Computed values

* Pt1 Sc1 Zn1 (space group Cmcm, No. 63): AM05 (remark: doubtful: it includes the strain energy of another functional's geometry) formation energy -0.92 eV/atom